Simulation summary

formula; space group; functional; PBEsol mean coefficient of linear thermal expansion (CLTE) between 300 and 1000 K [ppm/°C]; average linear thermal expansion coefficient at 300 K (PBEsol) [ppm/°C]; thermodynamic Gruneisen parameter γ_th from PBEsol at T = 300 K
Sc2PtGa3; P3m1; PBEsol, quasi-harmonic to first order; 11.8; 11.2; 1.29